Computed values

At the PET-MAD-S 1.6 (machine-learned potential) level, Ag2RhMg3 in P4/mmm shows a lowest ω_opt(Γ) (< 0 if imaginary) of 84.46 cm⁻¹.
According to DFT-PBEsol, Zn3LaMg4 in P4/mmm has a formation energy per atom of -0.12 eV per atom.
According to DFT-PBEsol, AuCo4Sc in F-43m has a V/N of 12.8 A^3/atom.
According to HISS, Cd2N2Se3S3 in P1 has a density of states within about 0.4 eV of the Fermi energy of 0.138 states/eV per atom.
According to HISS+SOC, In3GaAsPSb2 in Cm has an electron effective mass m* of 0.05 mₑ.
According to r2SCAN+rVV10, WTiB2 in Amm2 has a V/N of 10.2 A^3/atom.
According to DFT-PBEsol, TaCu3Zn2 in P4/mmm has a V/N of 13.1 A^3/atom.
According to HISS, HgCdS2 in R3m (pressurized to 4.5 GPa) has a lowest ω_opt(Γ) (< 0 if imaginary) of 21.17 cm⁻¹.